Computed values

an isolated In adatom on Al(110) was studied in transition-state theory on r2SCAN+rVV10 (remark: this method missed its lab check on barriers), where its single-path hopping rate in the most favorable direction at 25 °C equals 140000 s⁻¹, its single-path hopping rate in the most favorable direction at 100 °C equals 3.8e+06 s⁻¹, its single-path hopping rate in the most favorable direction at 250 °C equals 1.6e+08 s⁻¹ and its single-path hopping rate in the most favorable direction at 400 °C equals 1.3e+09 s⁻¹.

Within DD-r2SCAN + one-dimensional multiphonon theory with HSE06 coupling, the nitrogen-magnesium pair (N$_\text{O}$–Mg$_\text{Zn}$) in ZnGaInO$_4$ (P2/m) (cation-ordered structure, O site coordinated by 2 Ga + 2 Zn (mean distance 2.03 Å), total magnetic moment 1 μB for q = 0 and 0 μB for q = -1) (remark: the pair isn't bound at some charges; such values missed their lab check badly, and real capture can be far faster) is found to have a direct MPE electron capture cross section at 300 K (initial charge 0) of 3.2e-15 cm².

Within DFT-HSE06, interstitial H near the interface of Al2O3 on Al0.25Ga0.75N(0001) (2.1 Å into the amorphous Al2O3 from interface 2, the N face, (000-1), of Al0.25Ga0.75N against Al2O3, bonded to 1 O at charge +1, bonded to 2 Al at charge -1, Fermi level at the VBM of Al0.25Ga0.75N, against H2 molecules) (remark: one site in one model; not checked against measurements) is found to have an E$_f$ (q = +1) of -1.82 eV and an E$_f$ (q = 0) of 2.56 eV.

Within r2SCAN ΔSCF, a selenium dopant on an oxygen site (Se$_\text{O}$) in beta-Ga$_2$O$_3$ (charge +2, on the O site with 3 Ga at 1.84 to 1.94 Å, atom: Se with 1 O at 1.86 Å and 3 Ga at 2.35 to 2.68 Å, part of the defect) (remark: such values missed their lab check, which had only other elements) is found to have a Se 3d core-level binding energy shift relative to substitutional Se on the O site in charge state 0 of 2.60 eV, a Se 3d BE shift due to initial-state effects, relative to the Se-on-O defect at q = 0 of 2.58 eV and a final-state relaxation contribution to the Se 3d BE shift (reference: Se on the O sublattice at charge 0) of 0.02 eV.

Within DFT-HSE06, the yttrium-magnesium pair (Y$_\text{Al}$–Mg$_\text{Al}$) in sapphire (Al$_2$O$_3$) (charge +1, spin 1, about C1 symmetry, nucleus: Al with 6 O at 1.83 to 2.01 Å, 1.88 Å from the atom with the most spin) (remark: the isotropic part lacks core polarization) is found to have a smallest-magnitude principal component of A(²⁷Al) of -11.7 MHz, an intermediate-magnitude principal value of the ²⁷Al hyperfine tensor of -13.2 MHz and an aluminum-27 A-tensor principal value with the largest magnitude of -13.7 MHz.

Within binary-encounter-Bethe (BEB) theory on G0W0 levels//ωB97X-D3(BJ), gaseous LaBr3 (name: lanthanum tribromide) (remark: not checked against measurements) is found to have a total electron impact ionisation cross-section at 100 eV of 17.2 Å², a total electron impact ionisation cross-section at 200 eV of 12.7 Å², a total electron impact ionisation cross-section at 500 eV of 7.09 Å² and a total electron impact ionisation cross-section at 1000 eV of 4.20 Å².

Within r2SCAN on r2SCAN+rVV10 geometries, the reaction Ge-Se + NH3 → Ge-NH2 + H-Se of one molecule with one Ge-Se bond in vitreous GeSe (averaged over 3 representative bonds) (remark: the same calculation in r2SCAN+rVV10 missed its lab check on reaction energies; a learned potential made the glass; many such bonds gave no path; at some sites the attacked bond doesn't fully break) is found to have an overall reaction energy from the free gas molecule and guest-free glass to the product (negative if downhill) of 1.53 eV.

Within rev-vdW-DF2, atomic Si adsorbed on Si-terminated tetragonal WSi2(112) precovered with 14.5 Si per nm² (surface cell area 1.24 nm²) (remark: this method missed its lab check on clean surfaces; the search may have missed a lower arrangement of the layer) is found to have a formation energy ΔE$_f$ with respect to gaseous SiH$_4$ and H$_2$ of -0.15 eV and an adsorption energy relative to that on the clean surface (positive = destabilized) of 0.01 eV.

The zirconium-carbon pair (Zr$_\text{Al}$–C$_\text{N}$) in AlN (charge +1, spin 1/2, about C3v symmetry, nucleus: Al with 4 N at 1.88 to 1.96 Å, 7.04 Å from the atom with the most spin) was studied in PBEsol on HSE06 geometries (remark: the isotropic part lacks core polarization), where its isotropic component of the aluminum-27 hyperfine interaction equals 0.90 MHz and its b(²⁷Al) = (A$_∥$ − A$_{iso}$)/2 equals 0.50 MHz.

a free-standing (101) film of 5 cation layers cut from tetragonal (P42/nmc) Hf0.5Zr0.5O2 (indexed on a 3.6 × 3.6 × 5.2 Å cell, Hf and Zr in alternate planes, with 1 × (O replaced by 2 F) on each face per 45 Å² cell) was studied in r2SCAN+rVV10 (remark: not checked against measurements; the bare film is only metastable), where its E$_{sub}$ per substitution of 2 F for one O on the pristine slab, using HF and producing H$_2$O (negative when energetically favoured) equals -2.627 eV and its ionization energy shift with respect to the bare film (referenced to the bulk band edge, average of both faces) equals 0.78 eV.

Within DD-PBE0 on r2SCAN geometries, an additional tantalum atom in the amorphous Si$_2$N$_2$O matrix (defect charge 0, energetically preferred site of each cell, arithmetic mean over cells) (remark: not checked against measurements; a learned potential made the glass; the guest binds to a flaw of the glass in some cells) is found to have a solution energy relative to an isolated Ta atom of -5.52 eV.

thermal ALD of Ir on Ir(211) from Ir(CH2CHCH2)(CO)3, then O3 (doses: 10 Pa for 2 s then 100 Pa for 10 s, with 5 s purges) was studied in a mean-field microkinetic model on rev-vdW-DF2 (worse than guessing on published processes) (remark: this model missed its lab check; every site acts as a step edge in the model; the precursor already loosens a ligand as it lands; the model has no sink for the precursor's carbon, so any that stays limits growth; crowding rests on a rough rule; saturation is unsure, as dense layers rebuild the surface; unlimited, CVD-like growth from an endless supply of gas, with solid C favoured), where its net growth per cycle of iridium at a deposition temperature of 300 °C equals 56 atoms/nm².

a Ge dangling bond (backed by two Ge and one Si) near the interface of SiO2 on relaxed Si0.25Ge0.75(001) (0.5 Å into the Si0.25Ge0.75 from interface 2, total charge 0, reaction: Ge• + NH3 → Ge-NH2 + H) was studied in DFT-r2SCAN (remark: one path at one site in one model; the bonds that change differ from those named; the released atom ends up bonded, not free; not checked against measurements), where its reverse barrier equals 0.41 eV.

Gold hopping between interstitial positions in cubic BN (path: the lowest for long-range travel, charge -1) was studied in DFT-PBEsol (remark: not checked against measurements), where its lowest principal value of the elastic dipole difference, saddle point minus orientation-averaged ground state (positive = expansive) equals -10.5 eV, its intermediate principal value of the saddle-point elastic dipole tensor relative to the orientation-averaged ground state (positive = expansive) equals 4.8 eV and its maximum eigenvalue of the elastic dipole difference P$_{saddle}$ − ⟨P$_{gs}$⟩, with ⟨ ⟩ the average over orientations (positive = expansive) equals 24.4 eV.

Within harmonic transition-state theory on RPBE//rev-vdW-DF2, the reaction SiH3Cl* → SiH2Cl* + H* on Si-terminated Mo3Si(110) precovered with 8.9 Cl per nm² (1.35 nm² cell) (remark: the saddle has no imaginary mode on a rigid slab; the layer rearranges into a higher form than its reference, and a lower one may exist; DFT didn't follow the whole path) is found to have a log10(k$_1$/s⁻¹), forward step, T = 200 °C of -11.5, a log10(k$_1$/s⁻¹), forward step, T = 300 °C of -7.7, a log10(k$_1$/s⁻¹), forward step, T = 400 °C of -5.1, a log10 of the backward rate constant in site⁻¹ s⁻¹ at 300 °C and unit coverages of 9.0 and a common logarithm of the reaction probability per surface collision from the gas phase at 300 °C, layer blocking not included of -23.5.

Within G0W0@ωB97X-D3(BJ)//ωB97X-D3(BJ), gaseous Zn(NHtBu)2 (name: bis(tert-butylamido)zinc) (remark: not checked against measurements) is found to have an ionisation energy of occupied level 14, counted from the highest, degenerate levels grouped of 15.1 eV, an ionisation energy of occupied level 15, counted from the highest, degenerate levels grouped of 15.5 eV, an ionisation energy of occupied level 16, counted from the highest, degenerate levels grouped of 15.7 eV, an ionisation energy of occupied level 17, counted from the highest, degenerate levels grouped of 16.6 eV, an ionisation energy of occupied level 18, counted from the highest, degenerate levels grouped of 16.6 eV and an ionisation energy of occupied level 19, counted from the highest, degenerate levels grouped of 16.9 eV.